Calculated properties

Crystal	Space group	System	Theory	Remark	Result
Ta3N5 (tantalum nitride)	Cmcm, #63	Pd-for-Ta substitution, Wyckoff position 4c, coordinated by 6 N at an average distance of 2.08 Å	DD-RSH-CAM	-	shortest Pd–N separation, defect charge +3 2.02 Å; Pd displacement from the ideal lattice site, charge state +3 0.95 Å; shortest Pd–N separation, defect charge -2 1.98 Å; Pd displacement from the ideal lattice site, charge state -2 0.15 Å; shortest Pd–N separation, defect charge -3 1.95 Å; Pd displacement from the ideal lattice site, charge state -3 0.24 Å
Si2CN4	Aea2, #41	Pd-for-C substitution	r²SCAN	this charge state isn't settled	shortest Pd–N separation, defect charge -4 2.06 Å; Pd displacement from the ideal lattice site, charge state -4 0.72 Å